Simulation summary

## bilayer of α-In2Se3-type Al2Te3 (fourfold side down) in AbBcA CaAbC stacking, bottom-up stacking notation, uppercase anions
DFT-LDA results
remark: not checked against measurements; rough, as the gap is nearly or fully closed
energy relative to AbBcA BcCaB stacking: 8.15 meV per unit cell
spacing of the atomic planes bounding the van der Waals gap: 3.339 Å
electrostatic potential offset between vacuum plateaus (top minus bottom): -2050.4 mV
interlayer shear phonon frequency with the layers treated as rigid: 12.0 1/cm
rigid-layer compressional mode frequency: 22.1 1/cm